Computed values

At the r2SCAN level, an extra O atom at the dangling bond of a C atom bound to three Si atoms near the interface of SiO2 on the (0001) and (000-1) faces of 4H-SiC (1.0 Å into the 4H-SiC from interface 2, the C face, (000-1), of 4H-SiC against SiO2) (remark: one site in one model; shallow levels aren't counted; a lower structure may be missing; the passivant also bonds to other atoms) shows a favoured charge state with the Fermi energy at the 4H-SiC VBM of 1 e and a stable charge state for EF at the 4H-SiC conduction band minimum of -1 e.